Simulation summary

Formula, Space group, Case, Theory, Remark, Result
cadmium silicon phosphide (CdSiP2), "Pna21, No. 33", -, a search for surface states (r2SCAN), may differ on a face or cut of like energy, calculated band gap narrowing due to unoccupied surface states 0.27 eV; calculated in-gap extent of occupied surface states above the bulk VBM 0.00 eV; calculated total extent of surface states into the band gap 0.27 eV
In3Li3Se4SiTe4, "P2, No. 3", -, r2SCAN+rVV10, -, net magnetic moment μ 0.00 Bohr magnetons per atom
La17ScSi18Zn18, "P-62m, No. 189", -, DFT (r2SCAN), the magnetic order is undecided, net magnetic moment μ 0.04 Bohr magnetons per atom
TaWTcC2N, P3m1, -, DFT (r2SCAN), -, net magnetic moment μ 0.00 Bohr magnetons per atom
HfLu7O48SbW11, "P1, No. 1", -, DFT (r2SCAN), -, B_0 32 GPa
B2LaOs2(11-22), "P6222, No. 180", -, r2SCAN+rVV10, -, workfunction 4.05 eV
Zr6VBr11, P-1, (10-1) surface, r2SCAN+rVV10, -, surface formation energy 0.24 J/m2
PrRu2Si2(101), "Fddd, No. 70", -, DFT (r2SCAN), -, workfunction 4.03 eV